First-principles data

With r²SCAN, we obtain for RhPt2Ag (P4/mmm) a magnetic moment of 0.44 μB/atom.

With r²SCAN, we obtain for YbRb3F6 (P21/c, monoclinic) a magnetic moment of 0.10 μB/atom.